Calculated properties

- SrSnO3 in its perovskite form, monodomain (001) epilayer at 0 K, +2% equibiaxial strain, Pnma, pseudocubic a ≤ b, fixed-strain boundary conditions: r²SCAN+rVV10 with PBEsol's Born charges and ε∞ (remark: not checked against measurements) large-signal out-of-plane permittivity over ±1 MV/cm 15.7, field-induced polarization perpendicular to the film at 1 MV/cm 1.31 μC cm⁻², stored energy density at an out-of-plane field of 1 MV/cm 0.66 J/cm³
- anatase-phase TiO2 in which tellurium replaces 3 of the titanium atoms in 8 formula units, one special quasirandom structure, stress-free, space group P1, ideal anatase axes ordered a ≤ b, monodomain, fixed strain, T = 0 K: r²SCAN+rVV10 with PBEsol's Born charges and ε∞ (remark: this method missed its lab check; the anatase cell is partly reconstructed; the cell is polar, so this may be a frozen ferroelectric's response) large-signal ε_r (E ∥ c, ±1 MV/cm) 48.7, P(1 MV/cm) − P(0) along c in the stiffer sense 4.03 μC cm⁻², stored energy density U for a 1 MV/cm field in the less polarizable sense of the c axis 1.97 J/cm³, field-induced polarisation along c at 1 MV/cm, softer sense 4.42 μC cm⁻², stored energy density at 1 MV/cm along c (softer field polarity) 2.26 J/cm³
- a (001) superlattice of anatase TiO2 and GeO2, 2 and 2 cation planes in turn, stress-free, space group P21/m, the ideal anatase cell's axes a ≤ b, single domain at 0 K and fixed strain: LDA (remark: the same calculation in r2SCAN+rVV10 missed its lab check) dielectric constant perpendicular to the layers from a finite difference between ±1 MV/cm 12.7, out-of-plane ΔP at E = 1 MV/cm 1.04 μC cm⁻², stored energy density U at 1 MV/cm along the stacking direction 0.52 J/cm³
- rutile phase of TiO2, (100) epi layer, fully strained to MoO2, sp. gr. C2, ideal rutile a, b, c axes, single domain at 0 K, fixed-strain boundary conditions: LDA (remark: the same calculation in r2SCAN+rVV10 missed its lab check; one mode may be slightly unstable; undoped rutile TiO2 comes out much too soft) large-signal out-of-plane permittivity over ±1 MV/cm 100, field-induced polarization perpendicular to the film at 1 MV/cm 8.78 μC cm⁻², stored energy density at an out-of-plane field of 1 MV/cm 4.59 J/cm³